Calculated properties

Formula  Symmetry  Theory  Total magnetization from a noncollinear calculation [μB per formula unit]
orthorhombic BaCr2O4  Pmmn  r²SCAN, by a search for non-collinear orders  0.00